Formula & System & Method & Remark & B–O distance in the transition state, breaking bond [angstrom] & ν$_{imag}$ of the transition state (magnitude, slab frozen) [cm⁻¹] & net Bader charge of the adsorbate at the transition state [e] & Zero-point energy correction to the forward activation energy [eV] \\
\hline
BH$_2$OC(CH$_3$)(CHC(CH$_3$)(O))* → BH$_2$* + acac* on Ir(100) & acac: acetylacetonate & rev-vdW-DF2 & the barrier may be far too high, as the path may not begin at the reactant's lowest pose; a reactant or product has no intact minimum; further bonds break past the saddle & 2.09 & 308 & -0.35 & -0.08 \\